{"formula": "cubic Ag3TaTe4", "sg": "P-43m", "xc": "r²SCAN+rVV10", "nearest-neighbour bond length d(Ta–Te) [angstrom]": 2.70, "nearest-neighbour bond length d(Ag–Te) [angstrom]": 2.73}
{"formula": "tetragonal Cs4TlPu3O12", "sg": "I4/mmm", "xc": "r²SCAN+U", "nearest-neighbour bond length d(Pu–O) [angstrom]": 1.82, "nearest-neighbour bond length d(Tl–O) [angstrom]": 2.65, "nearest-neighbour bond length d(Cs–O) [angstrom]": 3.18}
{"formula": "orthorhombic RbPb2PuCl8", "sg": "Pmmm", "xc": "r²SCAN+rVV10", "nearest-neighbour bond length d(Pu–Cl) [angstrom]": 2.81, "nearest-neighbour bond length d(Pb–Cl) [angstrom]": 2.85, "nearest-neighbour bond length d(Rb–Cl) [angstrom]": 3.14}
{"formula": "tetragonal Mg4GaSn4", "sg": "I4/mmm", "xc": "DFT-r2SCAN", "nearest-neighbour bond length d(Ga–Sn) [angstrom]": 3.05, "nearest-neighbour bond length d(Mg–Sn) [angstrom]": 3.08}
{"formula": "monoclinic EuLuF5", "sg": "C2/c", "xc": "DFT-r2SCAN", "nearest-neighbour bond length d(Lu–F) [angstrom]": 2.20, "nearest-neighbour bond length d(Eu–F) [angstrom]": 2.54}
{"formula": "orthorhombic Sr2Pd2Ge", "sg": "Fdd2", "xc": "DFT-r2SCAN", "nearest-neighbour bond length d(Pd–Ge) [angstrom]": 2.55, "nearest-neighbour bond length d(Sr–Pd) [angstrom]": 3.15}
{"formula": "tetragonal SrIn2Al2", "sg": "I4/mmm", "xc": "DFT-r2SCAN", "shortest Al–Al distance [angstrom]": 2.56, "nearest-neighbour bond length d(In–Al) [angstrom]": 2.84, "nearest-neighbour bond length d(Sr–Al) [angstrom]": 3.58}
{"formula": "triclinic V4O7F5", "sg": "P1", "xc": "r²SCAN+U", "nearest-neighbour bond length d(V–O) [angstrom]": 1.60, "nearest-neighbour bond length d(V–F) [angstrom]": 1.82}
{"formula": "tetragonal LaFeO4", "sg": "I4_1/amd", "xc": "r²SCAN+U", "nearest-neighbour bond length d(Fe–O) [angstrom]": 1.71, "nearest-neighbour bond length d(La–O) [angstrom]": 2.48}
{"formula": "monoclinic Rb2Nb3O5Cl7", "sg": "C2/c", "xc": "DFT-r2SCAN", "nearest-neighbour bond length d(Nb–O) [angstrom]": 1.78, "nearest-neighbour bond length d(Nb–Cl) [angstrom]": 2.40, "nearest-neighbour bond length d(Rb–Cl) [angstrom]": 3.31}
{"formula": "triclinic C10H6Te2", "sg": "P-1", "xc": "r²SCAN+rVV10", "nearest-neighbour bond length d(C–H) [angstrom]": 1.08, "shortest C–C distance [angstrom]": 1.35, "nearest-neighbour bond length d(C–Te) [angstrom]": 2.08}
{"formula": "cubic KNa4Cu3F12", "sg": "Im-3", "xc": "DFT-r2SCAN", "nearest-neighbour bond length d(Cu–F) [angstrom]": 1.84, "nearest-neighbour bond length d(Na–F) [angstrom]": 2.24, "nearest-neighbour bond length d(K–F) [angstrom]": 2.97}
{"formula": "Mn2Fe4Ga2C", "sg": "P4/mmm", "xc": "DFT-r2SCAN", "nearest-neighbour bond length d(Fe–C) [angstrom]": 1.92, "nearest-neighbour bond length d(Mn–C) [angstrom]": 2.01, "shortest Fe–Fe distance [angstrom]": 2.48, "nearest-neighbour bond length d(Fe–Ga) [angstrom]": 2.56}
{"formula": "monoclinic CoTaO4", "sg": "C2/m", "xc": "r²SCAN+U", "nearest-neighbour bond length d(Ta–O) [angstrom]": 1.79, "nearest-neighbour bond length d(Co–O) [angstrom]": 1.85}
{"formula": "CaF", "sg": "P4/nmm", "xc": "r²SCAN+rVV10", "nearest-neighbour bond length d(Ca–F) [angstrom]": 2.32}
{"formula": "orthorhombic Ba2AgAs3", "sg": "Fmmm", "xc": "r²SCAN+rVV10", "shortest As–As distance [angstrom]": 2.50, "nearest-neighbour bond length d(Ag–As) [angstrom]": 2.53, "nearest-neighbour bond length d(Ba–As) [angstrom]": 3.25}